{"formula": "[Co(CO₃)(H₂O)₄](aq)", "case": "octahedral, quartet, ligand bound by 2 O; ligand, in any protonation state: carbonate", "xc": "B3LYP-D4/C-PCM with 12 explicit outer waters", "mean Co–O_ligand bond distance [Å]": 2.136, "d_avg(Co–OH₂) [Å]": 2.139, "number of solute–H···OH₂ hydrogen bonds to the outer waters": 7, "hydrogen-bond number N_HB (donor: outer waters, acceptor: solute)": 5}